1. amorphous gallium zinc oxide with an atomic Ga:Zn ratio of 1:5, O atom (of a hydroxyl; neighbours Zn at 1.99 Å (which has 4 O), Zn at 2.09 Å (4 O), Zn at 2.10 Å (4 O); H at 0.968 Å; 0.97 Å from the defect) at interstitial H (charge +1; as a hydroxyl; nearest metals Zn at 2.4 Å, Zn at 2.6 Å, Zn at 2.6 Å, Zn at 3.0 Å and Ga at 3.0 Å): DFT-r2SCAN (remark: such values missed their lab check; a learned potential made the glass) ¹⁷O quadrupolar coupling constant C_Q -6.68 MHz, η (EFG) 0.13
2. gaseous MnO(OH), name: hydroxooxomanganese: CCSD(T)//ωB97X-D3(BJ) (remark: not checked against measurements) IP_vert 9.96 eV, AIE 9.36 eV, VEA 1.98 eV, electron affinity E(optimized neutral) − E(optimized anion) 2.10 eV, vertical detachment energy of the anion 2.28 eV
3. one layer of MoS₂ placed on one layer of In₂Se₃ in its polar α phase, √7×√7 on 2×2 cells, rotated by 19°, the polar layer strained to fit, the polar layer's dipole away from MoS2, which lies on its sixfold side: HSE06 on r2SCAN+rVV10 geometries (remark: not checked against measurements) valence band edge E_v of MoS₂ referenced to the vacuum level beneath the polar layer -5.151 eV, CBM offset ΔE_CBM of MoS₂ referenced to the polar layer 1.436 eV, MoS₂ conduction band edge position versus the vacuum level outside the polar layer's bottom surface -2.984 eV
4. bare RuAl(110), Si atom (in SiH; bonded to H, and to 2 Ru of the surface) of reacted SiH3 (split into SiH (on Ru) and 2 × H (on Ru)), coverage 1.00 per nm²: RPBE ΔSCF on r2SCAN+rVV10 geometries (remark: its lab check passed, but had no case like this; other products may be lower) Si 2p3/2 core-level binding energy (CLBE, Fermi-level reference, aligned to one measured peak) 99.26 eV
5. reaction Ni(iPr-dad)2(g) + 2 SiH2I2(g) → NiSi2(s) + 2 CH3C(CH2)NH2(g) + 2 CH2CNH(g) + 3 C2H4(g) + 4 HI(g), iPr-dad: 1,4-diisopropyl-1,4-diazabutadiene: RPBE//rev-vdW-DF2 (remark: this method missed its lab check, putting depositions too far uphill) electronic energy of reaction 5.42 eV, Gibbs free energy of reaction at 200 °C and 1 bar partial pressure of each gas -1.57 eV, Gibbs free energy of reaction at 300 °C and 1 bar partial pressure of each gas -2.88 eV, Gibbs free energy of reaction at 400 °C and 1 bar partial pressure of each gas -4.18 eV
6. the gas-phase dissociation Si(SiH3)Cl2 → SiCl2 + SiH3: ωB97M-V//ωB97X-D3(BJ) (remark: not checked against measurements) 0 K bond dissociation energy 1.41 eV
7. tetragonal (P42/nmc) phase of ZrO₂ doped with Mg on 3.12% of cation sites, with 1.56% of the O sites vacant for charge compensation, fully relaxed Zr₃₁MgO₆₃ supercell, one special quasi-random structure: DFT-r2SCAN (remark: not checked against measurements) mean electronic dielectric constant 5.00
8. HfZrO₄ (Pc, no. 7), Oᵢ-W_Hf associate, polar orthorhombic phase, Hf and Zr in alternate (001) planes, charge +2, on the O site with 2 Zr at 2.04 to 2.16 Å and 1 Hf at 2.13 Å, atom: Zr with 8 O at 2.09 to 2.32 Å, 2.1 Å from the defect: HSE06 ΔSCF on r2SCAN geometries (remark: such values missed their lab check, which had only other elements) ΔE_B(Zr 3d) relative to the perfect crystal 0.29 eV